Calculated properties

YCuGa5 (space group P4/mmm) | r2SCAN | ΔH_f -0.34 eV per atom
tetragonal Cs2TiBr4Cl2 (space group I4/mmm) | r²SCAN+rVV10 | ΔH_f -2.06 eV per atom
BaCaIr2N2 (space group P-4m2) | MS-PBEl | ΔH_f -0.40 eV per atom
Zr4AgAl3 (space group Pmmm) | TPSS | ΔH_f -0.35 eV per atom
orthorhombic La2Cu3Ge (space group Pmm2) | LDA | ΔH_f -0.36 eV per atom
cubic IrPtCuGa (space group F-43m) | LDA | ΔH_f -0.29 eV per atom
WTaAl10 (space group P312) | r²SCAN+rVV10 | ΔH_f -0.19 eV per atom
Pt4Au (space group C2/m) | PET-OMat-S (machine-learned potential) | ΔH_f 0.01 eV per atom
Ti2AuC MAX phase | PET-OMAD-S (machine-learned potential) | ΔH_f -0.74 eV per atom
rhombohedral RbTlI2 (space group R3m) | PET-MAD-S 1.6 (machine-learned potential) | ΔH_f -1.35 eV per atom
monoclinic barium metaniobate (space group C2/m) | SCAN (remark: doubtful: it includes the strain energy of another functional's geometry) | ΔH_f -3.01 eV per atom
trigonal BeCd2Se3 (space group P3m1) | r²SCAN+D3(BJ)-ATM | ΔH_f -0.70 eV per atom